First-principles data

## diamond (carbon), vacancy–B defect pair (V_C–B_C), in its lowest form at each charge
r²SCAN results
relaxation volume in charge state 0: 1.6 Å³
min. slope of formation energy vs. (001) biaxial tensile strain across orientational variants of the defect, charge 0: -117 meV/%
max. slope of formation energy vs. (001) biaxial tensile strain across orientational variants of the defect, charge 0: -61 meV/%
strain derivative of the defect formation energy for uniaxial stress along [110] (tensile strain positive), charge state 0, minimum over defect orientations: -124 meV/%
highest slope of formation energy vs. tensile strain among defect orientations, uniaxial stress along [110], charge 0: 9 meV/%

## reaction AlH(Cp)* → Al(Cp)* + H* on Al-terminated RuAl(100)
rev-vdW-DF2 results
remark: this method puts whole depositions too far uphill
ΔE of reaction with adsorbates at infinite separation: 0.59 eV

## a free-standing (110) film of 8 cation layers cut from polar orthorhombic (Pca21) HfO2, polar axis c, with 2 H2O taken up on each face per 36 Å² cell
r²SCAN+rVV10 results
remark: not checked against measurements
surface stress along the 5.04 Å cell edge (tensile positive): -1.31 N/m
surface stress component perpendicular to the 5.04 Å axis (positive in tension): -1.06 N/m
magnitude of the surface shear stress along the 5.04 Å cell edge: 0.00 N/m

## amorphous phase of In-Ga-Zn-O with 1:2:1 cation stoichiometry, O atom (bonded to 3 Ga; to 1 In and 2 Ga without the defect; 2.85 Å from the defect) at interstitial H (charge -1; as a hydroxyl; nearest metals Zn at 2.3 Å, Ga at 2.4 Å, Zn at 2.9 Å, In at 2.9 Å and Ga at 3.0 Å)
r²SCAN results
remark: not checked against measurements; a learned potential made the glass; metals trap two of the electrons, and in HSE06 such forms are almost never as stable as charge +1; includes a lasting rearrangement of the glass; without the cell's charged background, about 0.2 eV higher per unit of positive charge; with the core hole its sign may differ
initial-state oxygen 1s core-electron binding energy minus its mean value in the film without defects: -0.28 eV
defect-induced initial-state shift in the O 1s binding energy of the same atom: 0.07 eV

## the reaction chain-C6* → CCCC* + C2* on Ir(211), chain-C6: a chain of bare carbon atoms
RPBE//rev-vdW-DF2 results
reaction barrier measured from the adsorbed reactant: 0.96 eV

## diamond cubic Si (space group Fd-3m), interstitial N next to interstitial O, charge +1, atom: Si with 1 N at 1.72 Å, 1 O at 1.83 Å and 3 Si at 2.31 to 2.57 Å, 1.7 Å from the defect
PBEsol ΔSCF on r²SCAN geometries results
remark: such values missed their lab check; one k-point can split like atoms by about 0.3 eV; the frozen core may make Si's shifts 10 to 20% too large
ΔE_B(Si 2p) relative to the perfect crystal: 1.75 eV

## decomposition of adsorbed SiClI to adsorbed SiI and adsorbed Cl on silicon-terminated TiSi(210) (indexed with b < c < a)
RPBE//rev-vdW-DF2 results
reaction barrier measured from the adsorbed reactant: 0.21 eV

## β-Ga2O3 (space group C2/m), interstitial N
HSE results
remark: a lower state may be missing; this method missed its lab check on levels
zero-phonon line (ZPL) for hole capture at q = 0: 2.16 eV
E_rel (h⁺ capture at q = 0): 1.43 eV
mean energy of the phonons coupled to hole capture by a centre of charge 0: 91 meV
Huang–Rhys factor S (lower bound, hole capture, q = 0): 15.7
classical energy barrier for hole capture by multiphonon emission at charge 0: 0.09 eV

## Ta-doped SnO2 (P42/mnm, 2.08% of Sn sites substituted, 5.7×10²⁰ cm⁻³), periodic array of neutral dopants, at the undoped r2SCAN lattice, no spin-orbit coupling
r²SCAN results
remark: not checked against measurements
electron Fermi energy (E_F − E_c) from the unperturbed host band structure at the same carrier concentration: 0.899 eV
density of states at the Fermi energy for a rigid-band model of the pristine host with equal electron density: 1.2e+21 per eV per cm³

## S-doped InAs (F-43m, 6.6×10²⁰ cm⁻³, 3.7% of As sites substituted), periodic array of neutral dopants, at the undoped r2SCAN+rVV10 lattice, no spin-orbit coupling
LAK on r²SCAN geometries results
remark: the same calculation in HSE06 missed its lab check; the sampled k-points may miss some valleys
electron conductivity effective mass: 0.261 m_e
unscreened free-carrier plasma energy: 1.86 eV

## CH2CH(ads) → C2H2(ads) + H(ads) on the Rh(211) surface
harmonic transition-state theory on rev-vdW-DF2 results
remark: this method missed its lab check on barriers
log10(k_1/s⁻¹), forward step, T = 200 °C: 10.7
log10(k_1/s⁻¹), forward step, T = 300 °C: 11.0
log10(k_1/s⁻¹), forward step, T = 400 °C: 11.3
log10 of the reverse rate coefficient in s⁻¹ per surface site at 300 °C, for unit coverages of the reacting species: 5.9

## a-Si3N4 with 4.3 NH2/nm² and 4.3 NH/nm², dicarbonyl(cyclopentadienyl)(ethyl)ruthenium adsorbed on a full inhibitor layer of acetic acid (bound by AcOH + NH2* → C2H3O2* + NH3; 4.3 per nm²), less one molecule per cell,, 1.16 nm² cell, gas at 10 Pa
transition-state theory on optB88-vdW//r²SCAN+rVV10 results
remark: not checked against measurements; one patch of a glass that a learned potential made; the slab has a lower form; with estimated vibrations
log10 of the equilibrium fractional coverage by the intact molecule at 250 °C, ignoring reactions: -5.0

## Si0.5Ge0.5(100)-(2×1):H (one H per dimer atom), etch step (*Si)GeH3 → *SiH + GeH2(g) (GeH2 leaving; once the site has reacted with 2 H2), at the Ge that starts bonded to H at 1.53, H at 1.53, H at 1.54 and Si at 2.39 Å, whose 1.53 Å bond breaks, whose 2.39 Å bond breaks, 1.22 nm² cell
r²SCAN+rVV10 results
remark: may include the relief of strain in an etched pit; one random arrangement of the alloy
zero-point correction to the reaction energy (to the separated products): -0.14 eV

## bare Co(0001), reaction aniline → C6H6N* + H* (by C-H scission), 0.84 nm² cell
optB88-vdW//r²SCAN+rVV10 results
remark: not checked against measurements
adsorbed-product state energy with respect to the isolated reactants: -1.00 eV

## the reaction Mo(NH2)Br* → Mo(NH)Br* + H* on Mo/N-terminated β-Mo2N(001)
rev-vdW-DF2 results
remark: this method missed its lab check; the program warned about an electronic state
reaction barrier measured from the adsorbed reactant: 1.14 eV

## amorphous SiO2 with a surface F density of 4.1 nm⁻², reaction BuSH → SBu* + H* (by S-H scission, opening one of the surface's Si-O bonds; BuSH = butanethiol), 1.45 nm² cell
HSE06-D3(BJ)//r²SCAN+rVV10 results
remark: r2SCAN+rVV10 missed its lab check on barriers; an unconfirmed saddle; one patch of a glass that a learned potential made; the slab has a lower form
reaction barrier from the adsorbed state: 1.69 eV
apparent barrier (transition state vs. separated reactants): 0.96 eV

## the gas-phase dissociative electron attachment e⁻ + InMe(OMe) → In(OMe)⁻ + CH3
CCSD(T)//ωB97X-D3(BJ) results
remark: not checked against measurements
thermodynamic threshold energy at 0 K: 0.45 eV

## TiO2 in the amorphous state, one He atom, at one cell's bottleneck, in a ring of 4 Ti and 4 O atoms, centred 1.87 Å from the nearest atom of the undisturbed glass, closest contact He to O 2.00 Å
r²SCAN+rVV10 results
remark: a learned potential made the glass
hop length: 3.9 Å
maximum net host-atom displacement Δr_max for the jump: 0.2 Å
diffusion barrier of that individual hop from its less stable site, with coarser settings: 0.38 eV
ΔE‡ for that one hop from the deeper to the shallower site (coarser settings): 1.05 eV

## reactant complex of the gas-phase reaction Mo(N(CH3)2)4 + SiH3OH → Mo(N(CH3)2)3(OSiH3) + HN(CH3)2, singlet; second reactant: a molecular model of a lone silanol, in its smallest model; surface modeled: silica
ωB97X-D3(BJ) results
H-N bond distance (bond that forms during the reaction): 3.16 Å
Mayer bond order (MBO) of the H–N bond created during the reaction: 0.00

## Al(CH3)3 adsorbed on Al/Ni-terminated NiAl(110) precovered with 8.5 CO per nm², 0.94 nm² cell
optB88-vdW//rev-vdW-DF2 results
remark: the same calculation in rev-vdW-DF2 missed its lab check on clean surfaces; it may split as it lands
E_ads (negative if bound): -0.55 eV

## the gas-phase dissociative ionization e⁻ + GaMe(iBu) → GaMe + iBu⁺ (rearranged) + 2 e⁻
PBE0-D3(BJ)//ωB97X-D3(BJ) results
remark: not checked against measurements
thermodynamic threshold energy at 0 K: 7.75 eV

## interstitial Sc in amorphous SiO2, charge +1, Fermi level at mid-gap, mean over cells' lowest sites
DD-PBE0 on r²SCAN geometries results
remark: not checked against measurements; a learned potential made the glass
E_sol vs. isolated Sc atom: -4.78 eV

## the gas-phase dissociation GeH2Et → GeHEt + H
CCSD(T)//ωB97X-D3(BJ) results
remark: not checked against measurements
energy required to break the bond at T = 0 K: 2.39 eV

## AlBr2I* -> AlBrI* + Br* on γ-TiAl(110) with Al termination
harmonic transition-state theory on rev-vdW-DF2 results
remark: this method missed its lab check on barriers
log10(k_1/s⁻¹), forward step, T = 200 °C: 11.8
log10(k_1/s⁻¹), forward step, T = 300 °C: 11.9
log10(k_1/s⁻¹), forward step, T = 400 °C: 12.0
log10 of the reverse rate coefficient in s⁻¹ per surface site at 300 °C, for unit coverages of the reacting species: 11.8
log10 of the reactive sticking coefficient at 300 °C: 0.0